PET-OMAD-S (machine-learned potential) predicts that MgVN2 (R-3m, no. 166) has a formation energy from the elements of -1.14 eV atom⁻¹.

PET-OMat-S (machine-learned potential) gives TaNb2As5 (Cmc2_1, no. 36) a formation energy from the elements of -0.19 eV atom⁻¹.

r2SCAN+rVV10 gives Ge5S4Se (R-3m, no. 166) a formation energy from the elements of -0.22 eV atom⁻¹.

DFT-HSE06 gives InGa4AsP4 (R3m, no. 160) a formation energy from the elements of -0.45 eV atom⁻¹.

MACE-MPA-0 (machine-learned potential) gives NbMo4Pt2Rh (P-4m2, no. 115) a formation energy from the elements of -0.21 eV atom⁻¹.

DFT-PBEsol predicts that IrPt4Al5 (P4/m, no. 83) has a formation energy from the elements of -0.93 eV atom⁻¹.

AM05 gives SrNiCu2 (R3m, no. 160) a formation energy from the elements of 0.00 eV atom⁻¹.

SevenNet-0 (machine-learned potential) gives scheelite-type CaZnF4 a formation energy from the elements of -3.10 eV atom⁻¹.

SevenNet-0 (machine-learned potential) predicts that Li2Zn2PSb (R3m, no. 160) has a formation energy from the elements of -0.42 eV atom⁻¹.

DFT-r2SCAN predicts that Sc4Si3Ge (Cm) has a formation energy from the elements of -0.89 eV atom⁻¹.

rev-vdW-DF2 predicts that InAlGe2 (P4/mmm, no. 123) has a formation energy from the elements of 0.15 eV atom⁻¹.

r2SCAN+rVV10 gives Co2Ni2AsP (Imma, no. 74) a formation energy from the elements of -0.32 eV atom⁻¹.

DFT-r2SCAN gives Gd3Sc3TeO12 (R3) a formation energy from the elements of -3.29 eV atom⁻¹.

DFT-HSE06 gives RbScCdF6 (P312, no. 149) a formation energy from the elements of -3.29 eV atom⁻¹.

MACE-MPA-0+D3(BJ) (machine-learned potential) gives Sn3ZnO4 (Amm2, no. 38) a formation energy from the elements of -1.38 eV atom⁻¹.

vdW-DF3-opt2 predicts that TiIrRhCd (F-43m, no. 216) has a formation energy from the elements of -0.48 eV atom⁻¹.